Calculated properties

clean anatase TiO<sub>2</sub>(001), etch step *TiBr3 + HBr(g) → *TiBr3-Br + H (on 1 O), where Br is shared with Ti (HBr splitting its H-Br bond; once the site has reacted with 3 HBr), 1.28 nm² surface cell by rev-vdW-DF2//r2SCAN+rVV10 (remark: not checked against measurements; a higher saddle may lie on the way; the product isn't quite the equation's; the saddle covers only a later part of the step; the saddle covers only part of the step; the surface is metastable, as it has a lower form) => reverse barrier (from an intermediate) 0.96 eV
Ge(111):H with one H per top Ge, etch step (*Ge)SiHCl2 + H(g) → *Ge• + SiH2Cl2(g) (H• breaking the last Si-Ge back bond, from the Si side), 1.25 nm² surface cell by r2SCAN+rVV10 (remark: this method missed its lab check on barriers; any barrier to the etchant's arrival is left out; its electronic state is in doubt; semilocal DFT tends to lower or remove radicals' barriers; the saddle covers only a later part of the step; the saddle covers only part of the step) => reverse barrier (from the adsorbed products) 0.50 eV